Q: What does DFT-LDA give for tritungsten carbide (Pnma) (-1.6% biaxial strain in the (010) plane)?
A: The density of states within about 0.4 eV of the Fermi energy is 0.442 states/eV per atom, the strain energy per atom is 12.95 meV atom⁻¹ and the direction-averaged in-plane stress σ_ip (positive for tension) is -10.02 GPa.